crystal; symmetry; case; theory; remark; result
Hf₃S₁₀Ti₂; -; substitutional phosphorus on the sulfur site (site 3 of 5) in a sheet, substitution level 1/20; HSE06; -; computed energy of the lowest unoccupied state relative to the highest occupied state 0.000 eV
TiMo3N4; P63/mmc; S substituting for N (next to 6 Mo), 1 in 16; GGA-PBEsol; -; energy of substitution 1.93 eV
AgMg₂Y; Imm2, no. 44; -; optB88-vdW; -; average DOS within approximately ±0.4 eV of the Fermi level 0.603 states/eV per atom
Ti6PtSn2; P-62m; Pb substituting for Sn, 1 in 6; rMS-RPBEl; -; energy of substitution 0.86 eV
GaScY; -; film with its surfaces parallel to the (100) planes, ~8 Å thick, indexed on the ordered crystal's axes, outermost Ga replaced by Cd; r²SCAN; -; computed band gap 0.00 eV
MoRu₃Si₂; P4/mmm, no. 123; (1 0 1) face, 11.0-Å-thick slab; r²SCAN+rVV10; -; average DOS within approximately ±0.2 eV of the Fermi level 0.563 states/eV per atom
Sb4SeTe5; Imm2; (100) surface, 4.3 Å film; r²SCAN+D4; doubtful: it includes the strain energy of another functional's geometry; surface energy 0.21 J/m2
HfNi₂Rh; P4/mmm, no. 123; substitutional palladium on the rhodium site, substitution level 1/8; GGA-PBEsol; -; energy of substitution -0.11 eV
Mo₃S₅Se; P3m1, no. 156; substitutional bismuth on the molybdenum site (site 2 of 3), substitution level 1/12; r²SCAN+rVV10; -; energy of substitution 6.46 eV
OSc₂Zr; P6₃/mmc, no. 194; (101̄0) face, 13.6-Å-thick slab; r²SCAN+D3(BJ); -; computed band gap 0.00 eV
Ag₆InSb; P4/mmm, no. 123; neutral indium self-interstitial, 32-atom cell, chemical potentials of the pure elements; r²SCAN; -; energy of formation 2.03 eV
Cl₆Na₂Pd; R3̄, no. 148; nanosheet, thickness 1 layer; r²SCAN+D3(BJ); -; computed band gap 2.11 eV
Ni₄PdSc₅; P4/mmm, no. 123; (1 1 0) face, 6.7-Å-thick slab; HSE06; -; WF 3.62 eV
CaGe₂Rh₂; P4/nmm, no. 129; (1 0 0) face, 6.3-Å-thick slab; r²SCAN+SOC; -; WF 3.92 eV
InMg₅Pt₆; Immm, no. 71; (0 0 1) face, 18.8-Å-thick slab; r²SCAN; -; average DOS within approximately ±0.2 eV of the Fermi level 0.304 states/eV per atom
BiInMg₂; P4/mmm, no. 123; substitutional tin on the bismuth site, substitution level 1/8; r²SCAN; -; "unit-cell parameter a 4.839 Å; unit-cell edge length c 4.227 Å; average distance from the dopant site to its 12 nearest neighbors 3.230 Å; volumetric strain based on volume per atom -0.677 %"